Crystal & Case & Method & Remark & Electronic energy of reaction [eV] & Reaction free energy ΔG(T = 200 °C, p$_i$ = 1 bar for each gas) [eV] & Reaction free energy ΔG(T = 300 °C, p$_i$ = 1 bar for each gas) [eV] & Reaction free energy ΔG(T = 400 °C, p$_i$ = 1 bar for each gas) [eV] \\
\hline
reaction 4 RhSi(s) + Rh(CH2CHCH2)(CO)2(g) → Rh5Si3(s) + SiO2(s) + 15/4 C(s) + 5/4 CH4(g) & - & RPBE//rev-vdW-DF2 & this method missed its lab check, putting depositions too far uphill & -5.54 & -5.08 & -5.00 & -4.91 \\
reaction 2 Ir(EtCp)(cod)(g) + 9 Al(CH3)3(g) → Ir2Al9(s) + 57/2 C2H4(g) + 9/2 H2(g) & cod: 1,5-cyclooctadiene & optB88-vdW//rev-vdW-DF2 & this method missed its lab check, putting depositions too far uphill & 12.73 & -2.37 & -5.21 & -8.00 \\
reaction 1/2 [Ta(CH3O)5]2(g) + 8 AlH3(N(CH3)3)(g) → Al3Ta(s) + 5 AlH2(CH3O)(g) + 8 N(CH3)3(g) + 7 H2(g) & - & r2SCAN+rVV10//rev-vdW-DF2 & this method missed its lab check, putting depositions too far uphill & 4.68 & -3.64 & -5.22 & -6.80 \\
reaction Ti(CH3)2Cp2(g) + 7 AlH3(N(CH3)3)(g) → Al3Ti(s) + 2 AlCp(g) + 2 AlH2(CH3)(g) + 7 N(CH3)3(g) + 17/2 H2(g) & - & rev-vdW-DF2 & this method missed its lab check, putting depositions too far uphill & 3.68 & -4.22 & -5.72 & -7.23 \\
reaction 3/4 WSi2(s) + WCl6(g) → 7/4 W(s) + 3/2 SiCl4(g) & - & rev-vdW-DF2 & this method missed its lab check, putting depositions too far uphill & -2.45 & -2.86 & -2.95 & -3.03 \\
balanced reaction Ru(PF$_3$)$_5$(g) + 15 CH$_3$CH$_2$OH(g) ⟶ Ru(s) + 15 HF(g) + 5 PH$_3$(g) + 15 CH$_3$CHO(g) & - & r2SCAN+rVV10//rev-vdW-DF2 & this method missed its lab check, putting depositions too far uphill & 25.93 & 8.85 & 5.92 & 2.99 \\
the reaction Mo(CH2CHCHCH2)3(g) + 3 chd(g) → Mo(s) + 3 cyclo[CH2CH2CH2CH2CHCH](g) + 3 CH2CHCCH(g) & chd: 1,3-cyclohexadiene & RPBE//rev-vdW-DF2 & this method missed its lab check, putting depositions too far uphill & 1.76 & -0.43 & -0.86 & -1.29 \\
the reaction 3 CoSi(s) + Si3H8(g) → 3 CoSi2(s) + 4 H2(g) & - & optB88-vdW//rev-vdW-DF2 & not checked against measurements & -1.15 & -2.61 & -2.88 & -3.16 \\
reaction MoH2Cp2(g) + 2 SiH4(g) → MoSi2(s) + 2 CpH(g) + 4 H2(g) & - & rev-vdW-DF2 & this method missed its lab check, putting depositions too far uphill & -1.60 & -3.39 & -3.75 & -4.12 \\
reaction Rh(Me-amd)(CO)2(g) + NH3(g) → Rh(s) + 3 HCN(g) + 2 CO(g) + 5/2 H2(g) + CH4(g) & Me-amd: N,N'-dimethylacetamidinate & optB88-vdW//rev-vdW-DF2 & this method missed its lab check, putting depositions too far uphill & 5.70 & 0.52 & -0.37 & -1.26 \\
reaction Rh(acac)(CO)2(g) + 1/2 [AlCl3]2(g) + 2 H2(g) → RhAl(s) + CH3CCC(CH3)O(g) + 2 CO(g) + 3 HCl(g) + H2O(g) & acac: acetylacetonate & r2SCAN+rVV10//rev-vdW-DF2 & this method missed its lab check, putting depositions too far uphill & 5.00 & 2.14 & 1.57 & 1.01 \\
the reaction Sc(acac)3(g) + 3 [AlI3]2(g) + 6 H2(g) → Al3Sc(s) + 3 Al(acac)I2(g) + 12 HI(g) & acac: acetylacetonate & optB88-vdW//rev-vdW-DF2 & this method missed its lab check, putting depositions too far uphill & 12.51 & 8.52 & 7.79 & 7.07 \\
reaction Ir(EtCp)(chd)(g) + 69/2 O3(g) → Ir(s) + 13 CO2(g) + 69/2 O2(g) + 17/2 H2O(g) & chd: 1,3-cyclohexadiene & optB88-vdW//rev-vdW-DF2 & this method missed its lab check, putting depositions too far uphill & -119.19 & -132.91 & -135.89 & -138.80 \\
reaction 6 TiAl(s) + Ti(CH3)Cl3(g) → 3 TiAl2(s) + 3/2 TiCl2(s) + 3/2 TiH2(s) + TiC(s) & - & rev-vdW-DF2 & this method missed its lab check, putting depositions too far uphill & -4.49 & -3.13 & -2.83 & -2.53 \\
reaction 9/2 Mo(s) + N2O(g) → 2 Mo2N(s) + 1/2 MoO2(s) & - & optB88-vdW//rev-vdW-DF2 & not checked against measurements & -5.90 & -5.13 & -4.95 & -4.79 \\
reaction Co(acac)3(g) + 2 SiHCl3(g) + 13/2 H2(g) → CoSi2(s) + 2 CH2CO(g) + 5 C2H4(g) + CO(g) + 6 HCl(g) + 3 H2O(g) & acac: acetylacetonate & optB88-vdW//rev-vdW-DF2 & this method missed its lab check, putting depositions too far uphill & 9.98 & 3.67 & 2.35 & 1.06 \\
reaction 5/3 WSi2(s) + W(CH3)6(g) → 10/3 SiC(s) + 8/3 WC(s) + 9 H2(g) & - & rev-vdW-DF2 & this method missed its lab check, putting depositions too far uphill & -2.71 & -8.37 & -9.20 & -10.04 \\
reaction CoH(PF3)4(g) + Al(CH3)3(g) → CoAl(s) + 4 PF3(g) + C2H6(g) + CH4(g) & - & optB88-vdW//rev-vdW-DF2 & this method missed its lab check, putting depositions too far uphill & -0.29 & -2.97 & -3.50 & -4.02 \\
reaction 4 IrAl(s) + IrH(PF3)4(g) → 4 AlF3(s) + 2 Ir2P(s) + IrP2(s) + 1/2 H2(g) & - & r2SCAN+rVV10//rev-vdW-DF2 & this method missed its lab check, putting depositions too far uphill & -17.80 & -16.41 & -16.12 & -15.83 \\
reaction 2 Ni(CH2CHCH2)Cp(g) + 4 SiHCl3(g) → Ni2Si(s) + 3 SiCl4(g) + 2 CpH(g) + 2 CH3CHCH2(g) & - & optB88-vdW//rev-vdW-DF2 & this method missed its lab check, putting depositions too far uphill & -3.43 & -3.80 & -3.93 & -4.05 \\
reaction Ni(CH2CHCH2)Cp(g) + Si2H6(g) → NiSi2(s) + 4 C2H2(g) + 4 H2(g) & - & RPBE//rev-vdW-DF2 & this method missed its lab check, putting depositions too far uphill & 6.44 & 1.95 & 1.14 & 0.32 \\
reaction Pt(CH3)2(CO)2(g) + 2 SiH3Cl(g) → PtSi(s) + SiCl2(g) + 2 CO(g) + 3 H2(g) + 2 CH3(g) & - & optB88-vdW//rev-vdW-DF2 & this method missed its lab check, putting depositions too far uphill & 3.98 & 0.45 & -0.19 & -0.83 \\
reaction Ta(CH3)3Cl2(g) + 7 SiH4(g) → TaSi2(s) + 3 SiH3CH3(g) + 2 SiH3Cl(g) + 13/2 H2(g) & - & rev-vdW-DF2 & this method missed its lab check, putting depositions too far uphill & -3.45 & -5.24 & -5.59 & -5.96 \\
reaction 3 RhCp(CO)2(g) + 2 Si2H6(g) → Rh3Si4(s) + 3 CpH(g) + 6 CO(g) + 9/2 H2(g) & - & rev-vdW-DF2 & this method missed its lab check, putting depositions too far uphill & -1.82 & -7.07 & -8.08 & -9.09 \\